Computed values

With PBEsol, we obtain for ordered Cd0.5Hg0.25Zn0.25S in No. 8 an average volume per atom of 22 Å^3/atom.
With r2SCAN, we obtain for PbSc2B2O7 in No. 155 (-1% uniaxial strain along [0001]) a lattice parameter a of 5.191 angstrom, a c-axis lattice parameter of 25.89 angstrom, a density of 3.551 g/cm³, an average nearest-neighbour interatomic distance of 1.606 angstrom, a shortest Pb–X distance (X in the first shell) of 2.587 angstrom and a maximum first-shell Pb–neighbour separation r_max of 2.587 angstrom.
With PBEsol, we obtain for VNbMo2O10 in No. 99 (+1.2% shear strain between [001] and [100]) a net magnetic moment μ of 0.0 μB/atom.
With PBEsol, we obtain for cubic perovskite NaMgF3 a total energy with respect to the Pnma structure of 41.43 meV per atom.
With SevenNet-l3i5 (machine-learned potential), we obtain for K2AgSbBr6 in Fm-3m an average volume per atom of 36 Å^3/atom.
Calculations on TaW4Ti3 in No. 65 with PBEsol yield an average volume per atom of 16 Å^3/atom.
With PBEsol, we obtain for InNbO2Te2 in P21 (+1% uniaxial strain along [001]) a lattice parameter a of 6.409 angstrom, a lattice parameter b of 6.074 angstrom, a c-axis lattice parameter of 6.485 angstrom, a density of 6.625 g/cm³, an average nearest-neighbour interatomic distance of 2.269 angstrom and a shortest O–X distance (X in the first shell) of 1.825 angstrom.
Calculations on Ti3Mo5N8 in No. 25 (+3% uniaxial strain along [001]) with PBEsol yield a mean density of states in a window of roughly ±0.4 eV centred on E_F of 0.341 states/eV per atom.
Calculations on InGaSe2 in R3m (+1% biaxial strain in the (0001) plane) with PBE+D3(BJ) (remark: without LO-TO splitting) yield a top zone-centre optical mode of 258 cm⁻¹.
Calculations on In4P2AsN in No. 160 with SevenNet-l3i5 (machine-learned potential) (remark: without LO-TO splitting) yield a top zone-centre optical mode of 448 cm⁻¹.
Calculations on AuAg2In in No. 156 (-2.4% biaxial strain in the (11-20) plane) with PBE yield a mean in-plane normal stress in the tension-positive convention of -1.394 GPa.
Calculations on Hf2Ta5N7 in No. 12 with r2SCAN yield a formation energy from the elements of -1.2 eV/atom.
With B3LYP, we obtain for PbTiO3 in No. 38 a calculated E_gap of 3.5 eV.
With PBE, we obtain for TiTaO4 in No. 31 (-1% biaxial strain in the (100) plane) a net magnetic moment μ of 0.1 μB/atom.
Calculations on alpha-NaAlO2 in R-3m with PBE0@PBE yield a calculated E_gap of 7.2 eV.
Calculations on CsScSeTe in No. 25 with LDA yield a calculated E_gap of 1.3 eV.